DFT results

According to r2SCAN+rVV10, CHf2N5Ti4 (space group P3m1, no. 156) (remark: doubtful: it includes the strain energy of another functional's geometry) has a ΔHf of -1.89 eV atom⁻¹.
According to AM05, AcAg2BS2Se2 (space group C2, no. 5) (remark: doubtful: it includes the strain energy of another functional's geometry) has a ΔHf of -0.76 eV atom⁻¹.
At the DFT-r2SCAN level, full-Heusler Fe2GaTa shows a ΔHf of -0.14 eV atom⁻¹.
At the DFT-r2SCAN level, magnesium hafnate (MgHfO3) (space group R-3, no. 148) (remark: doubtful: two programs disagree under PBEsol) shows a ΔHf of -3.41 eV atom⁻¹.
According to DFT-HSE06, SrZn2P2 (space group I4/mmm) has a ΔHf of -0.70 eV atom⁻¹.
According to GAM, Cr6O (space group P-31m, no. 162) has a ΔHf of 0.22 eV atom⁻¹.
According to RPA@r2SCAN, N3Sc2Zr (space group I4/mmm, no. 139) has a ΔHf of -2.03 eV atom⁻¹.
According to DFT-HSE06, CaMg2PdPt (space group Cmcm, no. 63) has a ΔHf of -0.76 eV atom⁻¹.
At the AM05 level, S2Se2SnZr (space group Imm2, no. 44) (remark: doubtful: it includes the strain energy of another functional's geometry) shows a ΔHf of -0.83 eV atom⁻¹.
At the DFT-PBEsol level, LuN4Zr3 (space group Pm-3m, no. 221) shows a ΔHf of -1.97 eV atom⁻¹.
According to r2SCAN+D3(BJ), Cl3F (space group Cmc21) has a ΔHf of -0.32 eV atom⁻¹.
According to MS-PBEl, CrMo3TaZr (space group R3m, no. 160) has a ΔHf of 0.01 eV atom⁻¹.
At the TM level, AgInO4Zn2 (space group I-42m, no. 121) shows a ΔHf of -1.12 eV atom⁻¹.
At the PET-OMat-S (machine-learned potential) level, IrMo (space group P4/mmm, no. 123) shows a ΔHf of -0.31 eV atom⁻¹.
At the DFT-r2SCAN level, silver chromite (AgCrO2) (space group Cmcm, no. 63) shows a ΔHf of -1.67 eV atom⁻¹.
According to DFT-r2SCAN, BiSSc (space group P4/nmm, no. 129) has a ΔHf of -1.06 eV atom⁻¹.